Relaxed structures from a DFT study of these cases:
- a Se vacancy with added 2 H near the interface of amorphous Al2O3 on monolayer WSe2
- a Se vacancy near the interface of amorphous Al2O3 on monolayer WSe2

They can include metastable forms and reference structures, such as a clean host or a free molecule. Learned potentials proposed many of the starting structures, and made any amorphous part.

A periodic cell (Al64H10O100Se31W16), relaxed in r2SCAN+rVV10:
221
Lattice="13.1978 0 0 0 11.4296 0 0 0 19.3007" pbc="T T T"
Se 10.865 1.046 1.537
Se 9.162 3.902 1.548
Se 4.267 6.703 1.537
Se 7.559 6.721 1.537
Se 5.909 9.598 1.534
Se 9.21 9.582 1.503
Se 12.527 9.581 1.508
Se 0.952 0.987 1.596
Se 4.261 1.01 1.571
Se 7.603 1.003 1.564
Se 2.612 3.846 1.578
Se 5.912 3.847 1.577
Se 12.541 3.92 1.571
Se 0.976 6.73 1.569
Se 10.867 6.724 1.559
Se 2.611 9.595 1.551
W 2.614 0.054 3.24
W 5.93 0.064 3.219
W 0.943 2.92 3.249
W 4.26 2.903 3.249
W 7.59 2.92 3.24
W 10.846 2.99 3.192
W 2.632 5.76 3.226
W 5.918 5.771 3.22
W 9.205 5.781 3.222
W 12.511 5.787 3.239
W 0.956 8.646 3.218
W 4.265 8.614 3.194
W 7.569 8.632 3.19
W 10.87 8.633 3.187
W 9.318 11.424 3.183
W 12.415 11.412 3.19
H 10.87 0.11 4.213
H 10.816 1.904 4.487
Se 5.908 9.579 4.849
Se 0.861 0.978 4.861
Se 4.277 0.997 4.911
Se 7.67 0.979 4.86
Se 2.605 3.857 4.915
Se 5.922 3.864 4.902
Se 9.22 3.877 4.902
Se 12.487 3.871 4.905
Se 0.977 6.73 4.87
Se 4.277 6.72 4.881
Se 7.561 6.743 4.88
Se 10.854 6.747 4.888
Se 2.63 9.564 4.877
Se 9.231 9.558 4.856
Se 12.478 9.574 4.894
H 1.337 7.462 7.037
H 1.643 11.134 7.101
H 9.469 6.234 7.442
O 12.242 0.563 7.668
H 7.379 8.455 7.784
O 6.903 9.305 7.816
O 9.635 10.264 7.795
O 1.408 10.517 7.806
O 1.323 2.203 7.913
O 9.38 5.421 7.943
O 1.254 7.59 8
Al 10.552 0.387 8.144
O 6.786 6.104 8.135
O 4.143 7.47 8.124
O 9.024 1.125 8.234
O 6.537 0.421 8.297
O 6.986 3.368 8.325
O 11.964 5.969 8.349
O 12.055 8.936 8.339
O 4.203 1.902 8.403
Al 12.889 2.145 8.444
O 11.566 3.2 8.352
Al 7.95 10.852 8.376
O 4.31 4.7 8.538
Al 5.245 8.897 8.504
O 4.149 10.267 8.604
Al 12.93 10.531 8.569
Al 5.292 3.262 8.707
Al 12.795 7.36 8.732
Al 10.838 4.713 8.836
Al 7.862 4.941 8.815
Al 5.283 6.268 8.897
Al 4.978 0.38 8.981
Al 2.528 1.977 9.078
Al 8.172 2.316 9.119
Al 2.652 7.29 9.053
Al 10.494 9.402 9.059
Al 2.37 10.245 9.358
O 9.229 3.683 9.54
O 11.285 10.989 9.667
O 5.856 7.978 9.839
O 2.23 5.81 9.881
O 9.669 8.167 9.887
O 2.619 0.441 10.018
O 0.643 10.042 10.014
O 8.262 10.447 10.117
O 13.07 1.692 10.221
Al 3.522 4.57 10.206
O 2.806 8.638 10.216
O 2.388 3.145 10.435
O 5.195 3.343 10.537
O 0.036 7.386 10.481
O 5.017 0.582 10.727
O 7.643 1.706 10.655
O 7.508 4.991 10.667
O 10.555 5.468 10.661
O 4.836 5.879 10.659
Al 0.919 5.933 11.132
Al 8.424 8.918 11.127
Al 11.876 0.678 11.156
Al 9.14 4.398 11.249
O 13.17 4.408 11.264
Al 10.599 7.211 11.293
Al 13.097 9.167 11.379
Al 8.461 0.241 11.458
Al 0.818 2.748 11.502
Al 5.656 7.605 11.513
Al 6.049 1.768 11.562
Al 5.939 4.703 11.598
Al 3.436 0.555 11.664
O 10.152 0.879 11.655
O 11.369 8.813 11.708
O 8.986 7.414 11.99
Al 2.907 8.626 12.006
O 6.8 8.878 12.041
O 10.351 3.425 12.16
Al 11.637 4.675 12.177
O 12.557 10.785 12.244
O 3.526 10.308 12.411
O 1.917 6.164 12.509
O 8.979 10.043 12.494
O 6.966 0.389 12.569
O 1.79 0.952 12.55
O 12.472 1.797 12.647
O 4.287 7.74 12.647
O 1.226 8.822 12.553
O 6.517 3.247 12.658
O 6.351 6.306 12.66
O 11.582 6.428 12.662
O 4.23 1.837 12.801
O 4.421 4.721 13.035
O 1.708 3.408 13.069
O 8.66 5.059 13.132
Al 10.736 9.948 13.077
Al 10.501 1.873 13.222
Al 8.014 6.696 13.176
Al 0.237 0.451 13.481
Al 7.273 9.601 13.622
Al 2.547 5.062 13.725
O 8.646 2.152 13.779
O 12.136 4.24 13.833
Al 4.911 6.421 13.822
Al 2.659 1.911 13.896
Al 5.116 3.169 13.926
Al 7.875 3.724 13.918
O 10.724 0.029 14.051
Al 3.868 10.33 14.143
Al 7.427 0.952 14.156
Al 11.728 7.018 14.296
Al 1.1 8.918 14.294
Al 0.401 3.504 14.377
O 7.807 7.983 14.369
O 10.89 8.638 14.381
O 5.496 9.906 14.637
O 0.413 10.496 14.713
O 3.478 6.149 14.85
O 7.844 10.819 14.802
O 3.255 0.412 14.873
O 0.862 1.815 14.859
O 6.059 1.764 14.941
O 6.468 4.27 14.874
O 2.797 9.055 14.857
O 10.902 2.272 14.98
O 3.58 3.155 14.96
O 0.134 7.593 14.955
O 1.327 4.857 15.053
Al 11.13 4.012 15.326
O 11.017 5.898 15.482
O 5.758 6.914 15.474
Al 10.561 0.603 15.735
O 9.309 4.131 15.898
Al 7.48 7.592 16.108
Al 10.484 8.899 16.127
O 12.716 3.561 16.254
O 8.872 1.155 16.399
Al 4.311 6.388 16.363
Al 5.686 10.101 16.419
O 12.168 0.473 16.538
O 9.33 7.659 16.538
O 9.85 10.432 16.549
Al 0.118 10.525 16.542
Al 3.137 0.476 16.646
Al 6.539 4.656 16.579
Al 8.158 10.865 16.555
Al 6.002 1.721 16.715
Al 0.208 1.804 16.658
Al 3.538 3.438 16.722
Al 0.802 4.766 16.726
Al 9.57 5.887 16.672
Al 2.948 8.918 16.676
Al 0.106 7.758 16.781
O 7.104 9.173 16.842
O 7.687 5.933 16.898
O 12.072 9.022 16.893
Al 8.887 2.775 17.004
O 4.764 4.75 17.008
O 1.262 9.123 17.021
O 3.989 10.343 16.978
O 6.516 0.107 17.097
O 1.433 0.449 17.077
O 4.251 1.829 17.169
O 7.077 3.06 17.268
O 1.943 3.578 17.362
O 3.655 7.559 17.382
O 0.283 6.219 17.484
O 10.411 5.415 18.146
O 10.187 2.806 18.172
H 11.319 5.741 18.2
H 11.732 2.295 18.336
H 10.376 3.766 18.349
O 12.729 2.097 18.399
H 13.119 2.82 18.915

A periodic cell (Al64H10O100Se31W16), relaxed in r2SCAN+rVV10:
221
Lattice="13.1978 0 0 0 11.4296 0 0 0 19.3007" pbc="T T T"
Se 10.949 1.033 1.542
Se 1.111 1.052 1.523
Se 4.372 1.054 1.517
Se 7.655 1.072 1.482
Se 2.751 3.921 1.531
Se 4.396 6.738 1.518
Se 7.718 6.709 1.538
Se 2.711 9.621 1.521
Se 6.029 9.603 1.491
Se 9.336 9.57 1.486
Se 6.059 3.894 1.55
Se 9.371 3.889 1.615
Se 12.625 3.956 1.594
Se 1.068 6.779 1.573
Se 10.989 6.767 1.602
Se 12.62 9.669 1.55
W 2.737 0.102 3.197
W 6.03 0.093 3.161
W 9.253 0.054 3.154
W 12.652 0.221 3.18
W 7.696 2.91 3.226
W 11.084 2.881 3.225
W 1.111 2.962 3.207
W 4.39 2.952 3.202
W 2.752 5.813 3.208
W 6.048 5.801 3.207
W 7.682 8.64 3.164
W 1.069 8.706 3.211
W 4.379 8.655 3.161
W 10.964 8.696 3.219
W 9.35 5.79 3.258
W 12.634 5.824 3.27
H 11.778 1.464 4.237
H 10.175 0.623 4.455
Se 6.019 9.611 4.807
Se 9.29 9.617 4.837
Se 4.399 1.038 4.855
Se 7.666 1.006 4.864
Se 1.1 1.077 4.878
Se 9.396 3.802 4.889
Se 2.754 3.91 4.883
Se 6.044 3.895 4.878
Se 12.669 3.876 4.92
Se 1.107 6.794 4.87
Se 4.402 6.768 4.857
Se 7.681 6.763 4.883
Se 10.98 6.795 4.922
Se 2.753 9.618 4.851
Se 12.591 9.741 4.851
H 1.304 7.451 7.045
H 1.634 11.066 7.083
H 9.423 6.215 7.436
O 12.209 0.55 7.668
H 7.335 8.443 7.779
O 6.858 9.292 7.822
O 9.594 10.25 7.801
O 1.378 10.487 7.811
O 1.283 2.202 7.923
O 9.338 5.404 7.943
O 1.213 7.57 8.009
Al 10.516 0.374 8.143
O 6.743 6.088 8.136
O 4.1 7.455 8.132
O 8.988 1.112 8.237
O 6.499 0.409 8.301
O 11.523 3.185 8.348
O 6.946 3.353 8.33
O 12.015 8.921 8.338
O 4.162 1.886 8.408
Al 12.85 2.134 8.449
O 11.924 5.952 8.356
Al 7.911 10.838 8.38
O 4.269 4.684 8.544
Al 5.205 8.881 8.512
O 4.111 10.252 8.614
Al 12.895 10.514 8.563
Al 5.252 3.247 8.714
Al 12.754 7.344 8.736
Al 10.795 4.697 8.839
Al 7.82 4.928 8.816
Al 5.242 6.253 8.902
Al 4.94 0.366 8.988
Al 2.488 1.964 9.085
Al 8.133 2.302 9.122
Al 2.611 7.275 9.062
Al 10.457 9.39 9.062
Al 2.333 10.229 9.368
O 9.19 3.67 9.544
O 11.248 10.977 9.668
O 5.817 7.961 9.845
O 2.189 5.795 9.89
O 9.631 8.157 9.893
O 2.578 0.427 10.025
O 0.602 10.03 10.015
O 8.219 10.435 10.122
O 13.027 1.683 10.226
Al 3.481 4.556 10.213
O 2.765 8.623 10.225
O 2.349 3.13 10.444
O 5.156 3.328 10.543
O 13.19 7.374 10.487
O 4.976 0.57 10.733
O 7.603 1.695 10.659
O 7.467 4.979 10.669
O 10.514 5.456 10.667
O 4.794 5.864 10.664
Al 0.877 5.922 11.139
Al 8.383 8.907 11.131
Al 11.835 0.665 11.158
Al 9.099 4.387 11.253
O 13.128 4.397 11.271
Al 10.559 7.2 11.298
Al 13.056 9.157 11.383
Al 8.421 0.23 11.462
Al 0.776 2.736 11.508
Al 5.615 7.593 11.519
Al 6.009 1.757 11.566
Al 5.899 4.69 11.602
Al 3.395 0.544 11.67
O 10.112 0.866 11.66
O 11.328 8.803 11.715
O 8.945 7.403 11.994
Al 2.865 8.611 12.015
O 6.758 8.867 12.045
O 10.31 3.414 12.165
Al 11.595 4.664 12.182
O 12.518 10.775 12.248
O 3.483 10.296 12.416
O 1.874 6.156 12.516
O 8.938 10.031 12.5
O 6.925 0.378 12.573
O 1.747 0.942 12.556
O 1.182 8.812 12.559
O 12.431 1.787 12.652
O 6.476 3.236 12.663
O 6.31 6.293 12.665
O 11.54 6.417 12.669
O 4.247 7.727 12.654
O 4.187 1.826 12.807
O 4.378 4.709 13.04
O 1.666 3.399 13.074
O 8.619 5.047 13.136
Al 10.694 9.937 13.083
Al 10.461 1.862 13.226
Al 7.973 6.685 13.18
Al 0.194 0.441 13.486
Al 7.232 9.59 13.627
Al 2.505 5.053 13.73
O 8.605 2.142 13.784
O 12.093 4.23 13.839
Al 4.871 6.408 13.828
Al 2.617 1.901 13.901
Al 5.074 3.158 13.93
Al 7.835 3.714 13.925
O 10.685 0.018 14.057
Al 3.825 10.319 14.148
Al 7.385 0.941 14.161
Al 11.686 7.007 14.304
Al 1.056 8.908 14.3
Al 0.358 3.494 14.381
O 7.764 7.972 14.373
O 10.849 8.627 14.388
O 5.454 9.896 14.642
O 0.369 10.487 14.72
O 7.802 10.808 14.807
O 3.211 0.401 14.877
O 0.819 1.806 14.866
O 6.017 1.754 14.945
O 6.425 4.261 14.878
O 3.437 6.137 14.855
O 2.754 9.044 14.862
O 10.86 2.263 14.985
O 3.538 3.144 14.966
O 0.092 7.582 14.963
O 1.285 4.847 15.057
Al 11.087 4.003 15.332
O 10.977 5.887 15.493
O 5.716 6.903 15.48
Al 10.52 0.594 15.741
O 9.266 4.124 15.902
Al 7.437 7.582 16.113
Al 10.442 8.889 16.133
O 12.673 3.553 16.26
O 8.829 1.145 16.403
Al 4.268 6.378 16.369
Al 5.644 10.091 16.423
O 12.126 0.466 16.549
O 9.287 7.65 16.541
Al 6.496 4.647 16.584
O 9.809 10.423 16.553
Al 0.074 10.516 16.55
Al 8.115 10.854 16.559
Al 3.095 0.466 16.65
Al 5.959 1.711 16.719
Al 0.167 1.796 16.663
Al 3.494 3.428 16.727
Al 0.759 4.758 16.73
Al 9.527 5.879 16.682
Al 2.905 8.908 16.682
Al 0.064 7.749 16.79
O 7.062 9.163 16.846
O 7.644 5.924 16.905
O 12.029 9.013 16.899
Al 8.843 2.766 17.005
O 4.72 4.739 17.014
O 1.22 9.114 17.028
O 3.947 10.332 16.982
O 6.474 0.098 17.102
O 1.391 0.441 17.084
O 4.208 1.819 17.173
O 7.035 3.05 17.271
O 1.898 3.566 17.368
O 3.61 7.547 17.388
O 0.245 6.21 17.493
O 10.146 2.799 18.17
O 10.359 5.417 18.164
H 11.265 5.746 18.223
H 11.691 2.287 18.341
O 12.69 2.098 18.408
H 10.328 3.759 18.353
H 13.072 2.84 18.902

A periodic cell (Al64H10O100Se31W16), relaxed in r2SCAN+rVV10:
221
Lattice="13.1978 0 0 0 11.4296 0 0 0 19.3007" pbc="T T T"
Se 1.157 1.088 1.5
Se 4.409 1.085 1.508
Se 7.697 1.099 1.482
Se 11.022 1.06 1.529
Se 2.729 3.928 1.536
Se 6.037 3.952 1.523
Se 4.402 6.77 1.51
Se 7.729 6.795 1.535
Se 2.749 9.634 1.498
Se 12.653 9.607 1.485
Se 6.066 9.652 1.496
Se 9.366 9.694 1.525
Se 12.594 3.933 1.615
Se 9.338 3.968 1.567
Se 1.08 6.756 1.555
Se 10.999 6.798 1.589
W 12.73 0.092 3.148
W 2.77 0.117 3.171
W 6.063 0.141 3.167
W 9.325 0.248 3.16
W 1.1 2.947 3.218
W 10.876 2.91 3.209
W 4.391 2.984 3.192
W 7.682 2.987 3.191
W 2.761 5.824 3.2
W 9.345 5.845 3.248
W 6.059 5.853 3.195
W 1.1 8.692 3.181
W 4.408 8.687 3.153
W 7.715 8.718 3.174
W 11.021 8.728 3.205
W 12.628 5.828 3.254
H 10.198 1.493 4.22
H 11.809 0.677 4.441
Se 4.41 1.07 4.845
Se 4.411 6.799 4.847
Se 2.775 9.633 4.828
Se 6.043 9.661 4.812
Se 9.369 9.752 4.806
Se 1.119 1.044 4.853
Se 7.685 1.104 4.87
Se 12.578 3.835 4.871
Se 2.743 3.921 4.878
Se 6.034 3.946 4.862
Se 9.306 3.903 4.909
Se 1.113 6.786 4.855
Se 7.691 6.833 4.877
Se 10.992 6.827 4.908
Se 12.666 9.674 4.856
H 1.313 7.447 7.034
H 1.635 11.066 7.072
H 9.434 6.225 7.445
O 12.215 0.546 7.661
H 7.343 8.435 7.779
O 6.867 9.284 7.818
O 9.6 10.244 7.801
O 1.386 10.487 7.803
O 1.29 2.2 7.914
O 9.348 5.406 7.94
O 1.222 7.569 7.998
Al 10.523 0.369 8.14
O 6.753 6.087 8.13
O 4.11 7.452 8.124
O 8.996 1.109 8.229
O 6.507 0.403 8.289
O 11.53 3.183 8.345
O 6.955 3.35 8.322
O 12.024 8.92 8.332
O 4.171 1.883 8.4
Al 12.857 2.132 8.439
O 11.932 5.952 8.352
Al 7.918 10.83 8.378
O 4.278 4.681 8.536
Al 5.212 8.878 8.507
O 4.119 10.249 8.606
Al 12.905 10.512 8.556
Al 5.261 3.244 8.707
Al 12.764 7.344 8.728
Al 10.805 4.696 8.834
Al 7.828 4.926 8.811
Al 5.25 6.25 8.895
Al 4.949 0.363 8.978
Al 2.495 1.961 9.076
Al 8.142 2.299 9.115
Al 2.618 7.274 9.053
Al 10.467 9.386 9.061
Al 2.341 10.228 9.358
O 9.197 3.669 9.537
O 11.256 10.975 9.663
O 5.825 7.958 9.841
O 2.197 5.792 9.88
O 9.638 8.153 9.888
O 2.587 0.425 10.017
O 0.611 10.029 10.008
O 8.225 10.432 10.12
O 13.036 1.681 10.217
Al 3.488 4.553 10.203
O 2.773 8.621 10.217
O 2.357 3.128 10.434
O 5.165 3.325 10.535
O 0.004 7.374 10.479
O 4.985 0.566 10.724
O 7.611 1.692 10.651
O 7.475 4.977 10.663
O 10.522 5.454 10.661
O 4.801 5.861 10.657
Al 0.886 5.921 11.131
Al 8.393 8.905 11.128
Al 11.845 0.664 11.152
Al 9.108 4.385 11.246
O 13.137 4.396 11.262
Al 10.568 7.199 11.293
Al 13.066 9.156 11.376
Al 8.429 0.228 11.457
Al 0.784 2.736 11.498
Al 5.625 7.592 11.514
Al 6.016 1.754 11.558
Al 5.905 4.688 11.595
Al 3.404 0.54 11.661
O 10.12 0.864 11.654
O 11.337 8.802 11.705
O 8.955 7.401 11.991
Al 2.873 8.607 12.007
O 6.768 8.864 12.041
O 10.319 3.412 12.157
Al 11.604 4.663 12.175
O 12.526 10.774 12.242
O 3.494 10.292 12.408
O 1.758 0.937 12.549
O 1.885 6.155 12.506
O 8.948 10.03 12.495
O 6.934 0.376 12.567
O 12.441 1.786 12.644
O 4.256 7.725 12.648
O 1.192 8.811 12.553
O 6.484 3.233 12.655
O 6.319 6.291 12.658
O 11.551 6.417 12.662
O 4.198 1.823 12.798
O 4.388 4.707 13.033
O 1.675 3.397 13.064
O 8.628 5.044 13.13
Al 10.706 9.937 13.076
Al 10.47 1.861 13.22
Al 7.982 6.682 13.176
Al 0.204 0.44 13.479
Al 7.241 9.588 13.623
Al 2.514 5.051 13.721
O 8.614 2.14 13.778
O 12.103 4.229 13.83
Al 4.88 6.405 13.822
Al 2.626 1.898 13.893
Al 5.082 3.155 13.922
Al 7.838 3.71 13.911
O 10.696 0.018 14.051
Al 3.836 10.316 14.14
Al 7.394 0.939 14.154
Al 11.698 7.007 14.296
Al 1.066 8.909 14.294
Al 0.367 3.492 14.372
O 7.773 7.969 14.369
O 10.86 8.627 14.38
O 5.465 9.894 14.635
O 0.379 10.487 14.714
O 3.446 6.135 14.847
O 7.812 10.807 14.801
O 3.223 0.399 14.87
O 0.831 1.805 14.858
O 6.026 1.752 14.938
O 6.436 4.258 14.871
O 2.765 9.043 14.856
O 10.868 2.263 14.977
O 3.547 3.141 14.957
O 1.294 4.845 15.048
O 0.103 7.583 14.956
Al 11.097 4.003 15.324
O 10.989 5.888 15.485
O 5.727 6.897 15.474
Al 10.534 0.595 15.736
O 9.284 4.124 15.905
Al 7.449 7.58 16.109
Al 10.453 8.888 16.126
O 12.681 3.554 16.25
O 8.843 1.146 16.4
Al 4.276 6.375 16.361
Al 5.656 10.091 16.416
O 12.139 0.471 16.545
O 9.299 7.65 16.536
O 9.821 10.423 16.545
Al 0.086 10.518 16.544
Al 3.107 0.463 16.643
Al 6.505 4.647 16.576
Al 8.129 10.855 16.553
Al 5.97 1.71 16.712
Al 0.186 1.802 16.661
Al 3.502 3.424 16.718
Al 0.767 4.757 16.72
Al 9.541 5.878 16.677
Al 2.916 8.907 16.675
Al 0.076 7.75 16.783
O 7.073 9.162 16.84
O 7.656 5.922 16.9
O 12.041 9.014 16.892
Al 8.853 2.766 17.002
O 4.728 4.736 17.006
O 1.231 9.115 17.021
O 3.96 10.331 16.975
O 6.486 0.098 17.096
O 1.404 0.44 17.077
O 4.219 1.817 17.165
O 7.044 3.05 17.265
O 1.902 3.555 17.352
O 3.62 7.545 17.38
O 0.257 6.209 17.484
O 10.145 2.802 18.18
O 10.377 5.42 18.159
H 11.285 5.746 18.217
H 11.707 2.289 18.339
H 10.339 3.762 18.347
O 12.706 2.108 18.402
H 13.081 2.842 18.914

A periodic cell (Al64H10O100Se31W16), relaxed in r2SCAN+rVV10:
221
Lattice="13.1978 0 0 0 11.4296 0 0 0 19.3007" pbc="T T T"
Se 0.952 1.011 1.525
Se 4.199 1.012 1.526
Se 7.487 1.027 1.496
Se 10.822 0.995 1.535
Se 5.825 3.879 1.536
Se 4.19 6.698 1.524
Se 7.518 6.726 1.547
Se 12.443 9.537 1.508
Se 2.539 9.562 1.517
Se 5.856 9.582 1.513
Se 9.159 9.623 1.542
Se 2.519 3.857 1.552
Se 9.13 3.898 1.569
Se 12.386 3.867 1.632
Se 0.868 6.687 1.575
Se 10.791 6.735 1.611
W 2.564 0.043 3.193
W 12.52 0.022 3.169
W 5.856 0.069 3.185
W 9.121 0.18 3.171
W 10.667 2.843 3.218
W 0.892 2.877 3.235
W 4.182 2.912 3.208
W 7.475 2.918 3.201
W 2.55 5.753 3.216
W 5.848 5.781 3.207
W 0.89 8.62 3.201
W 4.199 8.613 3.169
W 7.505 8.648 3.189
W 10.811 8.662 3.229
W 9.134 5.774 3.258
W 12.418 5.759 3.274
H 9.993 1.427 4.23
H 11.6 0.605 4.463
Se 2.57 9.556 4.844
Se 5.833 9.585 4.831
Se 9.154 9.685 4.823
Se 0.912 0.975 4.87
Se 4.204 1 4.865
Se 7.483 1.036 4.881
Se 9.096 3.834 4.919
Se 12.367 3.764 4.886
Se 2.535 3.851 4.895
Se 5.828 3.874 4.874
Se 0.904 6.713 4.878
Se 4.201 6.725 4.862
Se 7.482 6.761 4.888
Se 10.779 6.756 4.924
Se 12.459 9.606 4.878
H 1.348 7.466 7.03
H 1.674 11.094 7.077
H 9.489 6.233 7.433
O 12.262 0.566 7.664
H 7.393 8.461 7.758
O 6.917 9.309 7.8
O 9.654 10.265 7.792
O 1.429 10.511 7.806
O 1.338 2.215 7.908
O 9.397 5.418 7.932
O 1.269 7.589 7.994
Al 10.57 0.39 8.137
O 6.802 6.105 8.128
O 4.16 7.475 8.118
O 9.04 1.129 8.217
O 6.554 0.422 8.29
O 7.002 3.37 8.316
O 11.98 5.97 8.347
O 12.072 8.939 8.338
O 4.22 1.905 8.396
Al 12.906 2.149 8.44
O 11.578 3.199 8.35
Al 7.968 10.851 8.367
O 4.326 4.704 8.531
Al 5.263 8.901 8.495
O 4.166 10.271 8.602
Al 12.949 10.533 8.561
Al 5.308 3.266 8.7
Al 12.811 7.362 8.727
Al 10.852 4.714 8.832
Al 7.878 4.943 8.807
Al 5.3 6.273 8.89
Al 4.995 0.384 8.976
Al 2.668 7.294 9.046
Al 2.544 1.981 9.071
Al 8.188 2.317 9.108
Al 10.512 9.406 9.058
Al 2.388 10.249 9.357
O 9.244 3.685 9.534
O 11.301 10.996 9.663
O 5.876 7.983 9.831
O 2.246 5.814 9.874
O 9.683 8.171 9.881
O 2.635 0.446 10.013
O 0.659 10.051 10.011
O 8.277 10.451 10.11
O 13.086 1.698 10.217
Al 3.538 4.575 10.198
O 2.821 8.641 10.212
O 2.405 3.149 10.429
O 5.212 3.348 10.53
O 0.052 7.392 10.476
O 7.659 1.71 10.645
O 5.032 0.588 10.722
O 7.524 4.996 10.659
O 10.569 5.473 10.656
O 4.851 5.885 10.652
Al 0.935 5.939 11.126
Al 8.439 8.924 11.121
Al 11.891 0.684 11.15
Al 9.154 4.403 11.243
O 13.185 4.415 11.258
Al 10.613 7.217 11.287
Al 13.112 9.174 11.374
Al 8.477 0.247 11.45
Al 0.835 2.754 11.496
Al 5.672 7.613 11.505
O 10.166 0.885 11.65
Al 6.065 1.775 11.553
Al 5.954 4.71 11.59
Al 3.451 0.562 11.658
O 11.383 8.82 11.699
O 9.001 7.421 11.986
Al 2.92 8.628 12.003
O 6.814 8.886 12.034
O 10.366 3.432 12.155
Al 11.652 4.682 12.17
O 12.569 10.791 12.242
O 3.538 10.314 12.405
O 1.802 0.961 12.544
O 1.934 6.175 12.501
O 1.238 8.83 12.549
O 8.995 10.05 12.488
O 6.981 0.396 12.561
O 12.485 1.805 12.642
O 4.304 7.747 12.641
O 6.531 3.254 12.65
O 6.367 6.313 12.652
O 11.596 6.436 12.657
O 4.242 1.845 12.795
O 4.436 4.728 13.027
O 1.723 3.417 13.062
O 8.674 5.065 13.126
Al 10.753 9.958 13.07
Al 10.516 1.881 13.217
Al 8.028 6.703 13.171
Al 0.249 0.461 13.477
Al 7.288 9.61 13.616
Al 2.561 5.071 13.717
O 8.66 2.16 13.775
O 12.149 4.249 13.827
Al 4.927 6.427 13.815
Al 2.672 1.92 13.89
Al 5.129 3.176 13.917
Al 7.888 3.731 13.911
O 10.739 0.038 14.047
Al 7.44 0.96 14.149
Al 3.88 10.339 14.137
Al 11.743 7.027 14.291
Al 1.112 8.929 14.29
Al 0.414 3.513 14.37
O 7.82 7.992 14.363
O 10.905 8.647 14.374
O 5.509 9.917 14.631
O 0.426 10.508 14.71
O 3.493 6.157 14.841
O 7.858 10.828 14.796
O 3.266 0.421 14.868
O 0.875 1.826 14.855
O 6.072 1.773 14.933
O 6.481 4.278 14.866
O 2.811 9.064 14.852
O 10.915 2.283 14.975
O 3.594 3.164 14.953
O 1.341 4.867 15.044
O 0.148 7.603 14.951
Al 11.143 4.023 15.319
O 11.032 5.908 15.48
O 5.773 6.92 15.467
Al 10.576 0.614 15.731
O 9.326 4.142 15.897
Al 7.494 7.602 16.103
Al 10.498 8.909 16.119
O 12.728 3.575 16.247
O 8.888 1.166 16.399
Al 4.323 6.398 16.355
Al 5.7 10.111 16.412
O 12.182 0.488 16.539
O 9.344 7.67 16.531
O 9.864 10.443 16.541
Al 0.13 10.538 16.54
Al 8.172 10.874 16.549
Al 3.149 0.487 16.641
Al 6.55 4.668 16.571
Al 6.015 1.731 16.707
Al 0.222 1.821 16.658
Al 3.549 3.447 16.714
Al 0.815 4.778 16.716
Al 9.585 5.898 16.67
Al 2.961 8.929 16.671
Al 0.121 7.771 16.777
O 7.117 9.183 16.835
O 7.701 5.943 16.893
O 12.086 9.035 16.886
Al 8.897 2.787 17
O 4.774 4.76 17
O 1.276 9.136 17.016
O 4.003 10.354 16.972
O 6.53 0.118 17.091
O 1.446 0.464 17.077
O 4.264 1.84 17.161
O 7.088 3.071 17.262
O 1.952 3.582 17.349
O 3.669 7.569 17.374
O 0.302 6.231 17.477
O 10.182 2.825 18.185
O 10.415 5.432 18.153
H 11.322 5.76 18.218
H 11.727 2.315 18.332
O 12.726 2.127 18.396
H 10.373 3.786 18.356
H 13.101 2.854 18.916
